DFT results

We ran BEEF-vdW on rev-vdW-DF2 geometries on an ordered monolayer of the sulfonic acid C8H18O3S (R-SO3H → RSO3* + ½ H2, R = octyl) on (111) face of bare aluminum (grafting density 4.15 molecules/nm², 2 per simulation cell) (remark: not checked against measurements) and found that its work function of the bare surface is 4.27 eV.